Computed values

YSn3Sb4 in Pm-3m
functional: vdW-DF2
volume per atom: 33.9 Å^3/atom

As₄CdGa₄S in No. 160
functional: SCAN0
theoretical E_g: 2.04 eV

Cl₂Sn in No. 12, -1.2% biaxial strain in the (100) plane
functional: r2SCAN+rVV10
strain-induced change in total energy: 0.632 meV per atom
mean biaxial stress (tension positive): -0.311 GPa

BaLu₂O₃ in No. 164
functional: HSE06
DOS within ~0.2 eV of E_F: 0.168 states/eV per atom

Bi4Sb2S3 in P-3m1
functional: r2SCAN+rVV10
formation enthalpy: -0.18 eV per atom

Sr3ZnAl3Si2 in P-62m
functional: r²SCAN
remark: doubtful
DOS within ~0.2 eV of E_F: 0.392 states/eV per atom

Mg3CdS3Se in Cm
functional: r²SCAN
theoretical E_g: 2.94 eV

Mg3Cd3Se2Te4 in P3m1
functional: PBEsol
remark: doubtful
mean high-frequency relative permittivity: 6.782
directionally averaged long-wavelength refractive index: 2.604